Simulation summary

At the rev-vdW-DF2 level, the reaction Ru(C2H5)Cp(CO)2(g) + 2/5 chd(g) → Ru(s) + 14/15 C6H6(g) + 19/10 C2H4(g) + 2 CO(g) (chd: 1,3-cyclohexadiene) (remark: this method missed its lab check, putting depositions too far uphill) shows an electronic reaction energy of 2.10 eV, a reaction free energy with each gas at 1 bar (200 °C) of -0.55 eV, a reaction free energy with each gas at 1 bar (300 °C) of -1.05 eV and a reaction free energy with each gas at 1 bar (400 °C) of -1.55 eV.
According to optB88-vdW//rev-vdW-DF2, the reaction 2 Zn(C2H5)2(g) + MoO2F2(g) → Mo(s) + 2 Zn(C2H5)F(g) + C2H4(g) + 2 CO(g) + 3 H2(g) (remark: this method missed its lab check, putting depositions too far uphill) has an electronic reaction energy of 4.32 eV, a reaction free energy with each gas at 1 bar (200 °C) of 0.48 eV, a reaction free energy with each gas at 1 bar (300 °C) of -0.18 eV and a reaction free energy with each gas at 1 bar (400 °C) of -0.84 eV.